## amorphous In-Ga oxide (In:Ga = 1:2), In atom (bonded to 5 O and 1 H; to 5 O without the defect; 2.07 Å from the defect) at interstitial H (charge -1; as H on metal; nearest metals Ga at 1.6 Å, In at 2.1 Å, Ga at 2.8 Å, Ga at 2.8 Å and Ga at 2.8 Å)
r2SCAN meta-GGA results
remark: not checked against measurements; a learned potential made the glass; usually not the lowest form at this charge; without the cell's charged background, about 0.2 eV higher per unit of positive charge; with the core hole its sign may differ
ΔEB(In 1s, initial state) with respect to the pristine-film In average: -0.23 eV
In 1s BE shift (initial state only, same atom, defective minus pristine): -0.05 eV

## IrSi (Pnma), Ta_Ir
PBEsol on r2SCAN geometries results
remark: not checked against measurements
dissolution energy of Ta with elemental bulk Ta and Ir as reference states: 0.83 eV

## amorphous In-Ga-Zn oxide (In:Ga:Zn = 3:1:2), O atom (bonded to 1 In, 1 Ga and 2 Zn; 2.70 Å from the defect) at interstitial H (charge -1; as a hydroxyl; nearest metals Ga at 2.3 Å, Zn at 2.5 Å, In at 2.6 Å, In at 2.8 Å and Zn at 2.8 Å)
HSE06 on r2SCAN geometries results
remark: such values missed their lab check; a learned potential made the glass; it may ionize in a larger cell; metals trap two of the electrons, and in HSE06 such forms are almost never as stable as charge +1
¹⁷O quadrupole coupling constant (C_Q): -2.70 MHz

## 3C-SiC (F-43m), Be on Si's site, 3C polytype, charge -1, spin 1/2, about C3v symmetry, nucleus: Si with 4 C at 1.88 to 1.89 Å, 3.47 Å from the atom with the most spin, mean of 3 alike
HSE06 hybrid DFT results
remark: the isotropic part lacks core polarization
isotropic hyperfine constant a(²⁹Si): 3.05 MHz
²⁹Si anisotropic hyperfine parameter b (with A∥ = a + 2b): -0.34 MHz

## the reaction CH2CH* → CH2* + CH* on Si-terminated HfSi(210) (axes b < c < a)
optB88-vdW//rev-vdW-DF2 results
remark: not checked against measurements
surface reaction energy ΔE, each adsorbate in its own cell: -0.01 eV

## a-In–Ga–Zn–O with cation ratio In:Ga:Zn = 3:1:1, O atom (bonded to 4 In; 3.40 Å from the defect) at interstitial H (charge -1; as a hydroxyl; nearest metals Ga at 2.5 Å, In at 2.6 Å, In at 2.7 Å, Zn at 2.8 Å and In at 2.8 Å)
r2SCAN meta-GGA results
remark: not checked against measurements; a learned potential made the glass; it may ionize in a larger cell; metals trap two of the electrons, and in HSE06 such forms are almost never as stable as charge +1; without the cell's charged background, about 0.2 eV higher per unit of positive charge; with the core hole its sign may differ
ΔEB(O 1s, initial state) with respect to the pristine-film O average: -0.20 eV
O 1s BE shift (initial state only, same atom, defective minus pristine): -0.60 eV

## a-In–Ga–Zn–O with cation ratio In:Ga:Zn = 3:2:1, Ga atom (bonded to 4 O; 3.26 Å from the defect) at an O vacancy (charge +2; the missing O was bonded to 4 In; nearest metals In at 2.3 Å, In at 2.4 Å, In at 2.6 Å, In at 2.7 Å and Ga at 3.3 Å)
r2SCAN meta-GGA results
remark: such values missed their lab check; a learned potential made the glass; the structure isn't a minimum in HSE06; the sign means little, as η is near 1
⁷¹Ga quadrupolar coupling constant C_Q: 28.4 MHz
quadrupole asymmetry parameter η: 0.91

## one Pb atom on a substrate-free 1T-ZrS₂ single layer with an isolated S vacancy in the upper atomic plane of S, binding site reached from above, in-plane periodic sheet, 47 atoms per cell excluding the adatom
HSE06+rVV10 on r2SCAN+rVV10 geometries results
remark: the spin state depends on the k-mesh
HOMO energy referenced to vacuum at the atom-bearing face: -5.06 eV
LUMO level, with the atom-side vacuum level as zero: -4.77 eV

## As on Ga's site near the interface of pseudomorphic In0.5Ga0.5As on InP(001), 5.2 Å into the In0.5Ga0.5As from interface 1, at a site bonded to 4 As
r2SCAN meta-GGA results
remark: one site in one model; the same calculation in HSE06 missed its lab check
disproportionation energy U_eff for 2 D^q → D^(q+1) + D^(q−1), q = +1: 0.30 eV
disproportionation energy U_eff for 2 D^q → D^(q+1) + D^(q−1), q = 0: 0.88 eV

## Si(100)-(2×1):Cl with one Cl per dimer Si atom, one impact of a neutral 5 eV F atom, normal incidence, impact parameter 1.91 Å to Si (1.2 Å below the top) and 0.14 Å to another Si (2.5 Å below the top), slab at 0 K, depths below the host's highest atom, negative above it
r2SCAN molecular dynamics results
remark: the total energy wasn't well conserved; one trajectory, not a mean
slab kinetic energy at 50.4 fs: 0.10 eV
slab kinetic energy at 57.8 fs: 0.10 eV
slab kinetic energy at 68.1 fs: 2.12 eV
slab kinetic energy at 137.7 fs: 1.89 eV
slab kinetic energy at 179.2 fs: 3.52 eV
slab kinetic energy at 262.7 fs: 3.76 eV

## Ge-site-doped SiGe (F-43m) with 7.3×10²⁰ Be atoms per cm³ (3.12% of that sublattice), neutral dopants arranged periodically in an ordered alloy, fixed undoped r2SCAN cell, without spin-orbit interaction
r2SCAN meta-GGA results
remark: the same calculation in HSE06 missed its lab check
plasma effective mass of holes (undoped host, rigid bands, same carrier density): 0.347 m₀
unscreened plasmon energy of the undoped host at matched hole density in the rigid-band approximation (RBA): 2.41 eV

## orthorhombic YF₃ (Pnma), H_F, 8d lattice site, coordination shell of 3 yttrium and 8 fluorine atoms, mean neighbour distance 2.55 Å
HSE06 hybrid DFT results
remark: the carriers may be the host's own; a charge may not be stable; the host's gap may be too narrow
(0/2-) level relative to the valence band maximum: 9.47 eV
(0/2-) level's depth below the conduction band minimum: 0.75 eV
(2-/3-) level relative to the valence band maximum: 9.55 eV
(2-/3-) level's depth below the conduction band minimum: 0.68 eV

## gas-phase reaction [Cd(OEt)2]2 → 2 Cd(OEt)2
a collision-limit estimate on PBE0-D3(BJ) results
remark: not checked against measurements
upper-limit estimate of log10(k∞ / s⁻¹) at T = 200 °C: 2.8

## aqueous cleavage of the Si-C bond of SiF3-CH2SiH3 (a cluster model of SiC or SiCO) by water (helped by ethylenediamine), microsolvated by 3 extra waters, 1 mol/L etchant, associative route
ωB97M-V/SMD//B3LYP-D4 results
remark: this method missed its lab check
ΔG(separated reactants → reactant complex) at 25 °C: 26.8 kJ mol⁻¹
ΔG at 25 °C from the separated reactants to the first transition state (Si–O bond formation with hydrogen transfer): 30.5 kJ mol⁻¹
relative Gibbs energy of intermediate 1 (adduct, 25 °C, separated reactants = 0): -29.9 kJ mol⁻¹
Gibbs free energy ΔG at 25 °C of the second transition state, in which the Si–O bond forms and hydrogen is transferred, referenced to infinitely separated reactants: 11.6 kJ mol⁻¹
relative Gibbs energy of the adduct INT2 (25 °C, separated reactants as zero): 2.5 kJ mol⁻¹
TS3 Gibbs energy relative to the separated reactants at 25 °C (Si-C breaks, H transfers): 104.6 kJ mol⁻¹

## gaseous EtCOOH, name: propionic acid
binary-encounter-Bethe (BEB) theory on G0W0 levels//ωB97X-D3(BJ) results
remark: this method missed its lab check
σ_max (total electron-impact ionization): 10.8 Å²

## Hf(NH₃)Cl₃* on Hf/N-terminated HfN(100)
rev-vdW-DF2 results
remark: this method missed its lab check
formation energy relative to Hf(s), HCl(g), NH₃(g) and H₂(g): -7.85 eV

## TaN (P-62m), He trapped at a vacancy of Ta, the lowest of the inequivalent Ta sites, He next to 6 N and 2 Ta, including the vacancy's formation, He taken from He gas, removed Ta referred to the pure element
RPBE on rescaled r2SCAN geometries results
remark: not checked against measurements
E_sol (no ZPE): 3.61 eV
energy of dissolution (r2SCAN ZPVE included): 3.71 eV

## amorphous Ga-Zn oxide (Ga:Zn = 2:1), O atom (neighbours Ga at 1.85 Å (which has 4 O), Ga at 1.86 Å (4 O), Zn at 1.99 Å (4 O)), defect-free, quenched sample 8, 1 eV broadening, energy scale calibrated to ZnO's measured peak
r2SCAN with a full core hole results
remark: not checked against measurements; a learned potential made the glass
O K-edge σ_abs at peak 1 of 3: 1.23 Mb
O K-edge absorption cross section at the 2nd of 3 peaks: 0.56 Mb
oxygen K-edge X-ray absorption cross section at peak 3 of 3: 0.62 Mb

## amorphous indium-gallium oxide (1:5 In:Ga), O atom (bonded to 1 In and 2 Ga; 2.78 Å from the defect) at an O vacancy (charge 0; the missing O was bonded to 3 Ga; nearest metals Ga at 1.9 Å, Ga at 2.2 Å, Ga at 2.4 Å, Ga at 2.6 Å and Ga at 3.9 Å)
HSE06 on r2SCAN geometries results
remark: such values missed their lab check; a learned potential made the glass
¹⁷O quadrupole coupling constant (C_Q): 4.90 MHz

## amorphous SnO2, one Kr atom, at one cell's bottleneck, in a ring of 6 Sn and 6 O atoms, centred 1.59 Å from the nearest atom of the undisturbed glass, closest contact Kr to O 2.48 Å, at the transition state
r2SCAN+rVV10 results
remark: a learned potential made the glass; bonds of the glass change; a lower path may be missing
highest harmonic vibrational wavenumber of the guest in the rigid glass: 220 1/cm
harmonic wavenumber ν̃ of the 2nd highest guest mode in a rigid glass matrix: 180 1/cm

## amorphous indium-zinc oxide (1:3 In:Zn), O atom (bonded to 1 In and 3 Zn; 3.30 Å from the defect) at interstitial H (charge -1; as a hydroxyl; nearest metals In at 2.6 Å, Zn at 2.7 Å, In at 2.7 Å, Zn at 2.9 Å and Zn at 2.9 Å)
r2SCAN meta-GGA results
remark: not checked against measurements; a learned potential made the glass; it may ionize in a larger cell; metals trap two of the electrons, and in HSE06 such forms are almost never as stable as charge +1; includes a lasting rearrangement of the glass; without the cell's charged background, about 0.2 eV higher per unit of positive charge; with the core hole its sign may differ
ΔEB(O 1s, initial state) with respect to the pristine-film O average: 0.00 eV
O 1s BE shift (initial state only, same atom, defective minus pristine): -0.06 eV

## H-decorated V_N near the interface between SiO₂ and the polar GaN surfaces, interface 1 (SiO₂ on Ga-polar GaN(0001)), 1.3 Å into the GaN
HSE06 hybrid DFT results
remark: one site in one model; the passivant doesn't stay bonded at the defect; this method missed its lab check
one third of the trace of the 69Ga hyperfine tensor A, atom with the most spin, charge state -1: 3025.7 MHz

## polar orthorhombic Hf₀.₅Zr₀.₅O₂ (Pca2₁) with C on 3.12% of anion sites, charge-compensated by vacancies on 3.12% of O sites, zero stress, one Hf₁₆Zr₁₆C₂O₆₀ SQS supercell, best unconstrained minimum-energy path found for switching 32 f.u.
DFT-LDA results
remark: not checked against measurements
switching barrier Eb: 47.3 meV per formula unit

## (2×1) Si₀.₅Ge₀.₅(100) with one chlorine atom chemisorbed on each atom of the surface dimers, etch step (*Ge)(*Si)(*SiCl)GeCl + H(g) → (*Ge)(*Si)GeHCl + *SiCl• (H• breaking the Ge-Si dimer bond, from the Ge side), at a site with one Ge that starts bonded to Cl at 2.16, Si at 2.41, Si at 2.47 and Ge at 2.44 Å, whose 2.47 Å bond breaks, 1.22 nm² cell
r2SCAN+rVV10 results
remark: one random arrangement of the alloy
final-state length of the newly formed Ge–H bond: 1.53 Å

## H interstitial near the amorphous ZrO₂/amorphous Al₂O₃ interface, host a-Al₂O₃, depth from interface 2: 0.3 Å, bonded neighbors: 1 O at q = +1, 2 Zr at q = -1
HSE06 hybrid DFT results
remark: one site in one model
net magnetic moment (spin only) in charge state -1: 0.00 μ_B
shortest bond length of the H atom, to Zr, charge state -1: 1.935 Å
IAO atomic charge of H for the defect in charge state -1: -0.25 e

## neighbouring Nb_W + O_Se defect pair in a free-standing 2H-WSe₂ monolayer
HSE06 hybrid DFT results
remark: such sites, shapes and spins missed their lab check
net atomic charge of Nb from Bader analysis, charge state -1: 1.63 e
nearest-neighbor distance of the O atom (to W) in the -1 charge state: 2.04 Å
net atomic charge of O from Bader analysis, charge state -1: -1.19 e

## yttrium at the Σ5 (310)[001] symmetric tilt grain boundary in fcc copper, 1 solute atom per 0.81 nm²
GGA-PBEsol results
remark: only its sign in r2SCAN was checked against measurements
Rice-Wang change in work of separation per solute atom, solute left in its as-cleaved position (negative if embrittling): 0.32 eV

## shorted metal-ferroelectric-metal structure of Pca2_1 ZrO₂(001) with W(110) as top and bottom electrodes, 8 cation planes thick, bcc W strained to fit the film, abrupt single-domain model, polarization counted from cubic fluorite, with 1 O removed for each outermost cation at its top interface, at the top electrode
TASK on r2SCAN+rVV10 geometries results
remark: the same calculation in r2SCAN+rVV10 missed its lab check; includes any change in the interface's bonding
ΔφBn on switching P from pointing toward the electrode to pointing away from it: 0.97 eV

## Si dangling bond (backed by two C and one N) with B substituted for the Si, near the interface of nitrided SiO₂ on 4H-SiC(112̄0), d = 0.7 Å into 4H-SiC from interface 1
HSE06 hybrid DFT results
remark: one site in one model; shallow levels aren't counted
equilibrium defect charge for any Fermi-level position in the band gap of 4H-SiC: 0.00 e

## monoclinic ZrO₂ (P2₁/c), Ag_Zr, spin magnetic moments of 1 and 0 μB in charge states -2 and -3, respectively
HISS results
remark: the host also self-traps holes; such values missed their lab check
PL band width W(0 K) for hole capture by the -3 state: 0.45 eV

## orthorhombic Sb2Se3 (Pnma), Au on Sb's site, on the 4c site with 6 Se neighbours at a mean 2.95 Å, with the pure elements as reservoirs
HSE06 hybrid DFT results
remark: not checked against measurements
E_form (EF at midgap): 1.06 eV
equilibrium charge state for a mid-gap Fermi level: -2 e
defect formation energy ΔHD,q (q = +4, EF = EV): 0.24 eV
defect formation energy ΔHD,q (q = 0, EF = EV): 1.17 eV
defect formation energy ΔHD,q (q = -1, EF = EV): 1.79 eV
defect formation energy ΔHD,q (q = -2, EF = EV): 2.50 eV

## clean anatase TiO₂(101) surface, ordered monolayer of the thiol C11H25NS (R-SH → RS* + H*, R = 11-aminoundecyl, H* on a surface anion), molecules packed at 2.58 per nm², 1 to a cell
BEEF-vdW on rev-vdW-DF2 geometries results
remark: not checked against measurements; protons moved, so the layer isn't quite the equation's product
energy change per molecule on reaction of the gas with the uncoated surface (negative if energy is released): -1.33 eV